DFT results

Ba2Bi2O7 [C2/m]
functional: HSE06
calculated smallest direct gap: 2.841 eV
median energy of the optical transitions: 8.449 eV

chalcopyrite-type CuPN2, -0.8% uniaxial strain along [001]
functional: HSE06
calculated band gap: 3.3 eV